Computed values

hexagonal NiGe (space group P6₃/mmc), using the NiSn cell parameters by DFT-PBEsol -> density of electronic states g(E) within roughly 0.2 eV on either side of the Fermi level 0.603 states/eV per atom, mean carrier speed at the Fermi energy 6.035 10⁵ m/s, highest spin magnetic moment among all atomic sites 0.000 μ_B
trigonal Ge₂SSe₂Te (space group P3m1) by rVV10 -> density of electronic states g(E) within roughly 0.2 eV on either side of the Fermi level 0.454 states/eV per atom
rhombohedral TiW₂N₃ (space group R32) by DFT-HSE06 -> calculated electronic band gap 0.0 eV
L12 FePd₃ by DFT (LDA) -> total magnetic moment per atom 1.1 μB/atom; vs expt.: saturation moment per atom 1.09 μB (Cu3Au type, 0 K, ordered state)
monoclinic Hf₃Zr₃As₃P₂N (space group Cm) by DFT-HSE06 -> formation energy from the elements -1.4 eV per atom
tetragonal SrRhAl₄Si₂ (space group P4/mmm) by DFT-PBEsol -> phonon-limited basal-plane resistivity at 300 K 21.37 μΩ cm, e-ph resistivity at 300 K (I ∥ c) 35.57 μΩ cm, λ 0.278, electronic MFP λ_e (T = 300 K) 11.93 nm
orthorhombic Hg₆SeTe₅ (space group Pmm2) by DFT-HSE06 -> average volume per atom 34 Å3/atom
Al3BP3Sb (space group P3m1) by TPSS (remark: doubtful: it includes the strain energy of another functional's geometry) -> formation energy from the elements -0.1 eV per atom
CaLa2GeO (space group P4/mmm), on the lattice of CaLa2SnO by HSEsol+SOC -> density of electronic states g(E) within roughly 0.2 eV on either side of the Fermi level 0.706 states/eV per atom
tetragonal RbMgH₂F (space group P4/mmm) by r2SCAN+D4 -> calculated electronic band gap 3.4 eV
orthorhombic CsRbNa₂Ti₂O₆ (space group Amm2) by DFT-PBEsol -> total (electronic + ionic) dielectric constant 11
hexagonal CaNiCuSi (space group P6̄m2) by PET-OMat-S (machine-learned potential) -> formation energy from the elements -0.4 eV per atom